crystal & space group & case & method & remark & result \\
\hline
o-hafnium(IV) oxide & Pca2$_1$ & oxygen vacancy, charge +1, spin 1/2, on the O site with 3 Hf at a mean 2.10 Å, about C1 symmetry, nucleus: O with 3 Hf at 2.01 to 2.19 Å, 3.73 Å from the atom with the most spin & DFT-HSE06 & the electron may be partly the host's own & ¹⁷O isotropic hyperfine coupling constant -8.34 MHz; axial component of the ¹⁷O hyperfine tensor, (A∥ − A$_{iso}$)/2 -2.23 MHz; nuclear quadrupole coupling constant of ¹⁷O 1.85 MHz; η$_Q$ 0.40; Voronoi spin population of the atom 0.038 electrons; atomic s spin population ρ$_s$ (PAW sphere) 0.001 electrons \\
α-quartz silicon(IV) oxide & - & phosphorus replacing silicon paired with magnesium replacing silicon, charge 0, spin 1/2, about C1 symmetry, nucleus: O with 1 Si at 1.65 Å and 1 Mg at 1.99 Å, with the most spin & DFT-HSE06 & HSE06, which gave the structure, may spread the hole too far & ¹⁷O isotropic hyperfine coupling constant -41.6 MHz; axial component of the ¹⁷O hyperfine tensor, (A∥ − A$_{iso}$)/2 -116 MHz; nuclear quadrupole coupling constant of ¹⁷O -12.8 MHz; η$_Q$ 0.54; Voronoi spin population of the atom 0.767 electrons; atomic s spin population ρ$_s$ (PAW sphere) 0.011 electrons \\
sapphire (aluminum(III) oxide) & - & hydrogen interstitial, charge 0, spin 1/2, about S6 symmetry, nucleus: O with 4 Al at 1.85 to 1.97 Å, 4.23 Å from the atom with the most spin, mean of 6 alike & DFT-HSE06 & this charge is never the stable one & ¹⁷O isotropic hyperfine coupling constant -1.44 MHz; axial component of the ¹⁷O hyperfine tensor, (A∥ − A$_{iso}$)/2 -0.32 MHz; nuclear quadrupole coupling constant of ¹⁷O 2.33 MHz; η$_Q$ 0.57; Voronoi spin population of the atom 0.002 electrons; local p-channel spin population (PAW-sphere projection) 0.001 electrons \\
InGaZnO4 & P2/m & N on O's site, Ga and Zn ordered in rows, charge 0, spin 1/2, on the O site with 2 Ga and 2 Zn at a mean 2.03 Å, about Cs symmetry, nucleus: O with 2 Ga at 1.88 to 2.20 Å and 2 Zn at 1.97 to 1.98 Å, 2.77 Å from the atom with the most spin, mean of 2 alike & DFT-HSE06 & - & ¹⁷O isotropic hyperfine coupling constant -15.1 MHz; axial component of the ¹⁷O hyperfine tensor, (A∥ − A$_{iso}$)/2 -6.00 MHz; nuclear quadrupole coupling constant of ¹⁷O 2.84 MHz; η$_Q$ 0.86; Voronoi spin population of the atom 0.032 electrons; atomic s spin population ρ$_s$ (PAW sphere) 0.002 electrons \\
beta-Ga2O3 & C2/m & Mn on Ga's site, charge +1, spin 3/2, on the Ga site with 6 O at a mean 2.00 Å, about Cs symmetry, nucleus: O with 3 Ga at 1.89 to 2.13 Å and 1 Mn at 1.92 Å, 1.92 Å from the atom with the most spin & r2SCAN on HSE06 geometries & in a test radical the isotropic part was over 25% off the all-electron value & ¹⁷O isotropic hyperfine coupling constant -0.17 MHz; axial component of the ¹⁷O hyperfine tensor, (A∥ − A$_{iso}$)/2 2.31 MHz \\
monoclinic zirconium(IV) oxide & P2$_1$/c & iron replacing zirconium, charge +2, spin 3, about C1 symmetry, nucleus: O with 3 Zr at 2.15 to 2.24 Å, 2.94 Å from the atom with the most spin & r2SCAN on HSE06 geometries & in a test radical the isotropic part was over 25% off the all-electron value & ¹⁷O isotropic hyperfine coupling constant -14.9 MHz; axial component of the ¹⁷O hyperfine tensor, (A∥ − A$_{iso}$)/2 -18.5 MHz \\
zincite (zinc monoxide) & - & ruthenium replacing zinc, charge +3, spin 1/2, about Cs symmetry, nucleus: O with 1 Ru at 1.84 Å and 3 Zn at 2.12 to 2.17 Å, 1.84 Å from the atom with the most spin, mean of 2 alike & DFT-HSE06 & - & ¹⁷O isotropic hyperfine coupling constant -2.65 MHz; axial component of the ¹⁷O hyperfine tensor, (A∥ − A$_{iso}$)/2 -6.92 MHz; nuclear quadrupole coupling constant of ¹⁷O 6.50 MHz; η$_Q$ 0.80; Voronoi spin population of the atom 0.013 electrons; local p-channel spin population (PAW-sphere projection) 0.004 electrons \\